First-principles data

| compound | space group | case | theory | mean distance to the nearest neighbour [Å] | distance between the film's outermost nuclei [Å] | shortest distance between two atoms [Å] |
|---|---|---|---|---|---|---|
| MgNb2S4 | Pnnm | (001) surface, 6.7 Å film | r²SCAN | 2.415 | 5.589 | 2.375 |